formula & space group & theory & density of states within about 0.2 eV of the Fermi energy [states/eV per atom] \\
\hline
Ta2MoS4Te2 & P3m1 & r2SCAN+rVV10 & 0.700 \\